Calculations on the AlGa2Rh4Y (10-11) surface [#166] (terminated by half a plane of Ga, with Rh beneath) with DFT-r2SCAN yield a mean surface energy of 1.91 J/m² and a mean tensile surface stress averaged over directions of 2.8 N/m. Calculations on V_Fe (q = 0) in Fe2MoB4 [#71] (Fe-rich chemical potentials) with DFT-r2SCAN yield a defect formation energy of 1.6 eV.